DFT results

## diamond-cubic Ge (space group Fd-3m), S on Ge's site next to a vacancy of Ge, net spin 0 μB at charge 0 and 1 μB at charge -1
DD-r2SCAN results
remark: the spin is unsure; depends on the cell's size
(0/-) level relative to the valence band maximum: 0.22 eV
(0/-) level's depth below the conduction band minimum: 0.48 eV